the study of a defect (r2SCAN+rVV10, against HSE06's band edges, with one trapped carrier's self-interaction removed) run on AlIrI2Br4 (P-1), Be on Al's site finished: dopant's formation energy in mid-gap = 0.63 eV
the study of a defect (r2SCAN+rVV10, against HSE06's band edges) run on monoclinic Ag₂Al₂Te₃S (C2, monoclinic), Be_Al center finished: dopant's formation energy in mid-gap = 0.45 eV
the study of a defect (r2SCAN, against HSE06's band edges) run on rhombohedral Mg₂₆SiTe₂₇ (R3m, rhombohedral), Na_Mg center finished: dopant's formation energy in mid-gap = 0.01 eV
the study of a defect (r2SCAN+rVV10, against HSE06's band edges, with one trapped carrier's self-interaction removed) run on orthorhombic HoSeCl (Pmmn, orthorhombic), Ca_Ho center finished: dopant's formation energy in mid-gap = 0.30 eV